## baddeleyite-type hafnia, interstitial hydrogen, charge 0, spin 1/2, about C1 symmetry, nucleus: Hf with 7 O at 2.05 to 2.26 Å and 1 H at 2.13 Å, 2.13 Å from the atom with the most spin
r²SCAN on HSE06 geometries results
remark: this charge is never the stable one; the isotropic part lacks core polarization
¹⁷⁷Hf Fermi contact hyperfine interaction: 17.5 MHz
axial hyperfine constant b of hafnium-177 with A∥ = a + 2b: 7.41 MHz